MgO, substitutional Zr on the Mg site (Zr_Mg), charge state +1, 1 unpaired electron, free-carrier scattering neglected, defect concentration 1 × 10²⁰ cm⁻³ by r2SCAN + T-matrix and Boltzmann transport (remark: this method missed its lab check on dopants that give free carriers; the defect's scattering is probably a little low; leaves out scattering by the defect's spin or reorientation) => mean defect scattering rate of 2 THz phonons 1.1 ns⁻¹, mean defect scattering rate of 3 THz phonons 5.9 ns⁻¹, mean defect scattering rate of 4 THz phonons 30 ns⁻¹, mean defect scattering rate of 6 THz phonons 180 ns⁻¹, mean defect scattering rate of 8 THz phonons 92 ns⁻¹, mean defect scattering rate of 12 THz phonons 170 ns⁻¹
ZnInGaO₄ in #160, vacancy on In's site, ordered approximant, net defect charge -3 e, 1×10²⁶ defects/m³, e-ph scattering omitted by r2SCAN + T-matrix and Boltzmann transport (remark: this method missed its lab check on dopants that give free carriers; the defect's scattering is probably a little low; the real, disordered material conducts heat much less well; a lower structure may have been missed; this charge state may not be the stable one) => mean defect scattering rate of 1 THz phonons 3.0 ns⁻¹, mean defect scattering rate of 1.5 THz phonons 15 ns⁻¹
ZnO, substitutional Mn on the Zn site (Mn_Zn), 1 × 10^20 defects per cm^3, each with charge +1 and 4 unpaired electrons, no phonon scattering by free carriers by HSE06 (partly with r2SCAN force constants) + T-matrix and Boltzmann transport (remark: the same calculation in r2SCAN missed its lab check on dopants that give free carriers; the defect's scattering is probably a little low; leaves out scattering by the defect's spin or reorientation; from a small supercell, whose images affect the defect strongly; the longest shear waves are probably too slow) => mean defect scattering rate of 0.5 THz phonons 0.094 ns⁻¹, mean defect scattering rate of 1 THz phonons 1.1 ns⁻¹
β-Ga₂O₃, substitutional Gd on the Ga site (Gd_Ga), 1 × 10²⁰ charge-neutral defects per cm³ on octahedral gallium sites by r2SCAN + T-matrix and Boltzmann transport (remark: this method missed its lab check; the longest shear waves are probably too slow) => mean defect scattering rate of 1 THz phonons 0.91 ns⁻¹